[r²SCAN] orthorhombic Mg₂CoH₄ in Cmcm: mean electron effective mass = 0.81 electron masses
[r2SCAN+rVV10] tetragonal CsPb₂Br₅ in I4/mcm: mean electron effective mass = 0.53 electron masses